Compound, Space group, Case, Theory, HSE06+MBD exfoliation energy [meV/Å²]
B9C2N9, Cm, "scheme: MBD, parts: layers", HSE06+MBD (on r²SCAN+rVV10's structures), 23.4